DFT results

dimolybdenum nitride (Mo₂N) [I4₁/amd, No. 141], point defect Pd(Mo); optB86b-vdW on r2SCAN geometries (remark: not checked against measurements; the host's order may not be its lowest; the perfect host can distort, which makes this less sure; may not be converged with the cell's size); solution energy of Pd relative to bulk Pd and bulk Mo: 0.75 eV
tungsten (W) [Im3̄m, No. 229], atomic nitrogen adsorbed on the (110) surface, N adsorbed at the step and coordinated to 2 W in the edge row and 1 W in the terrace, on unreconstructed stepped (5 4 1̄) with 11.6 Å terraces and steps parallel to [11̄1], one N every 8.2 Å along the step; PBEsol (remark: converged only to about 0.04 eV); change in work function (Φ − Φ_clean): 0.12 eV
C replacing O near the interface of an amorphous SiO₂ layer on amorphous InGaZnO₄, depth in a-InGaZnO₄ = 2.5 Å, relative to interface 2; TASK (remark: one site in one model; a metastable level in HSE06; the glass itself may hold the carrier; includes a wider rearrangement of the stack; an unsure charge correction; the same calculation in HSE06 missed its lab check); E_t − E_v (+5/+4), a-InGaZnO₄: 0.06 eV
aqueous wet-etch step in which water, with help from H₃PO₄, breaks the Si-O bond of the low-k OSG model Si(CH₃)₂F-OSiH₃, plus 3 explicit H2O, etchant conc. 1 M, proceeding associatively; B3LYP-D4/C-PCM (remark: this method missed its lab check); free-energy increase ΔG at 25 °C between the two states identified by ωB97M-V as setting the barrier: 92.8 kJ/mol
rutile SnO2 [P42/mnm], S on O's site, charge +1, spin 1/2, about C2v symmetry, nucleus: Sn with 5 O at 1.91 to 2.08 Å and 1 S at 2.36 Å, 2.36 Å from the atom with the most spin; PBEsol on HSE06 geometries (remark: this charge is never the stable one; the isotropic part lacks core polarization); isotropic ¹¹⁹Sn hyperfine coupling constant A_iso: 106 MHz; ¹¹⁹Sn dipolar hyperfine coupling T (A∥ = a_iso + 2T): 2.15 MHz
monoclinic (P21/c) ZrO2 with Y on 6.25% of the cation sites and H on 3.12% of the anion sites, stress-free, one quasi-random Zr30Y2O62H2 cell; r2SCAN+rVV10; crystallographic density: 5.731 g cm⁻³; effective polar optical phonon frequency: 356 cm⁻¹
amorphous indium gallium zinc oxide with an atomic ratio of In:Ga:Zn = 10:1:1, O atom (bonded to 3 In and 1 Ga; 3.02 Å from the defect) at interstitial H (charge +1; as a hydroxyl; nearest metals In at 2.6 Å, Ga at 2.7 Å, In at 2.7 Å, In at 3.3 Å and In at 3.4 Å); HSE06 on r2SCAN geometries (remark: such values missed their lab check; a learned potential made the glass; includes a lasting rearrangement of the glass); oxygen-17 quadrupolar coupling C_Q: -3.37 MHz
β-silicon nitride, Mg(Si)-Si(N), N site, CN = 3 (Si), d_avg = 1.73 Å, M = 0 μB (q = +1), 1 μB (q = 0); r²SCAN (remark: such values missed their lab check); lattice relaxation energy in charge state +1, starting from the relaxed structure of charge state 0: 0.90 eV; S (q = +1, from the q = 0 geometry): 21; effective harmonic phonon energy of the q = +1 potential energy curve in the +1/0 configuration coordinate diagram: 36 meV; lattice relaxation energy in charge state 0, starting from the relaxed structure of charge state +1: 0.94 eV; S (q = 0, from the q = +1 geometry): 21; effective harmonic phonon energy of the q = 0 potential energy curve in the +1/0 configuration coordinate diagram: 38 meV